First-principles data

SrRuFeO₆ (space group P312, No. 149); DFT (r2SCAN); highest spin moment of any atom 2.494 Bohr magnetons
RbO₄Br (space group Pnma, No. 62); hybrid DFT (HSE06); E_form -0.3 eV/atom